Computed values

BLYP gives a neutral Sr vacancy (V_Sr) in monoclinic SrMg3Cu (P21/m) (60-site supercell, all Δμ = 0 relative to the elemental phases) (remark: doubtful: it includes the strain energy of another functional's geometry) a formation energy of 1.47 eV. DFT-HSE06 gives tetragonal PdPb2 (I4/mcm) a density of states within about 0.4 eV of the Fermi energy of 0.391 states/eV per atom, a polycrystalline shear modulus in the Voigt-Reuss-Hill approximation of 21.96 GPa, an aggregate Young's modulus Y (VRH) of 59.89 GPa, a c11 of 112.8 GPa, a c12 of 56.78 GPa and a c13 of 50.87 GPa. HSE06+D3(BJ) predicts that an As dopant on a S site (As_S) (site 5 of 8) in trigonal Sn3Pt2S8Se2 (P3m1) (1-in-24 replacement) has a calculated widest band gap in the vicinity of the Fermi level of 0.409 eV and a calculated occupied-unoccupied gap of 0.000 eV. vdW-DF2 gives Pb substituting for Ge in Be2Ge2PAs3 (C2) (1 in 8) (remark: doubtful: it includes the strain energy of another functional's geometry) a substitution energy of 0.97 eV. DFT-PBEsol gives the (010) surface of Ba2IrPdIn4 (Amm2) (6.8 Å film) a density of states within about 0.2 eV of the Fermi energy of 0.458 states/eV per atom. AM05 gives Rb2PdH4 (I4/mmm) (remark: doubtful: it includes the strain energy of another functional's geometry) a formation enthalpy of -0.35 eV/atom. HISS gives a neutral Zn vacancy in HfZrMoZn (P4mm) (32-atom cell) a density of states within about 0.4 eV of the Fermi energy of 0.672 states/eV per atom. rVV10 predicts that a Co dopant on a Ru site (Co_Ru) (site 4 of 9) in trigonal Ru9Ir5 (P3m1) (dopant: Co, 11.1%) (remark: doubtful) has a total spin moment per cell of 1.422 μB. DFT-PBEsol gives cubic ZnInSn(110) surface (F-43m) (t_film = 4.6 Å) (remark: doubtful) a density of states within about 0.2 eV of the Fermi energy of 0.542 states/eV per atom. DFT-HSE06 predicts that a Zn dopant on a Co site (Zn_Co) in rhombohedral Mg2CrCo3S8 (R-3m) (1-in-6 replacement) (remark: not the ground state) has a calculated occupied-unoccupied gap of 0.000 eV, a total spin moment per cell of 5 μB and a largest local magnetic moment (spin contribution) of 2.897 μB. DFT-r2SCAN gives a Zr dopant on a Ti site (Zr_Ti) in tetragonal TiCoAl (I4mm) (1-in-9 replacement) a lattice parameter a of 2.834 angstrom, a c-axis length of 10.18 angstrom, an average distance from the impurity site to the 13 nearest atoms of 2.808 angstrom and a volume change per atom of 1.725 %. PET-OMat-S (machine-learned potential) predicts that a Mg dopant on a vanadium site (Mg_V) in V2AlC MAX phase (P63/mmc) (1-in-16 replacement) has a substitution energy of 2.06 eV. DFT-HSE06 predicts that a Ga dopant on a Zn site (Ga_Zn) (site 1 of 3) in orthorhombic Ba2PdZn4Ge3 (C222) (1-in-12 replacement) has a density of states within about 0.4 eV of the Fermi energy of 0.205 states/eV per atom. DFT-r2SCAN predicts that a Ga dopant on a Cd site (Ga_Cd) (site 3 of 4) in trigonal Cd4Zn4Se7Te (P3m1) (1-in-12 replacement) has a substitution energy of 0.95 eV. DFT-r2SCAN predicts that triclinic K2NaPb2Cl8 (P-1) has an atomic volume of 36.2 A^3/atom. DFT-HSE06 gives tetragonal LiAgMoO4 (I-4) a calculated band gap of 4.45 eV. DFT (LDA) gives a neutral Bi vacancy in Ti4CoBi2 (C2/c) (28-atom cell) a density of states within about 0.4 eV of the Fermi energy of 1.166 states/eV per atom. MACE-MPA-0 (machine-learned potential) predicts that monoclinic CrPd2Au6 (C2/m) (remark: not the ground state) has a formation enthalpy of -0.04 eV/atom. HSEsol predicts that an Al dopant on a Sn site (Al_Sn) in rhombohedral Sc4Au3Sn (R-3m) (1-in-4 replacement) has a density of states within about 0.4 eV of the Fermi energy of 0.483 states/eV per atom. DFT-HSE06 predicts that the (11-20) surface of RuTlF6 (R-3m) (7.7 Å film) has a magnetic moment per atom of 0.38 μB/atom. DFT (LDA) gives orthorhombic LaCe2Fe3Ge9 (Fmm2) a formation enthalpy of -0.60 eV/atom. DFT-PBEsol predicts that an Al dopant on a Ge site (Al_Ge) in hexagonal Nb4GeC2Sb (P-6m2) (1-in-4 replacement) has a density of states within about 0.4 eV of the Fermi energy of 0.474 states/eV per atom. r2SCAN+rVV10 gives trigonal LaScNi2Ga2(10-10) surface (P-3m1) (t_film = 3.7 Å) a density of states within about 0.2 eV of the Fermi energy of 0.861 states/eV per atom. optB86b-vdW predicts that tetragonal PdCu8 (I4/mmm) (remark: doubtful: it includes the strain energy of another functional's geometry) has a formation enthalpy of -0.04 eV/atom.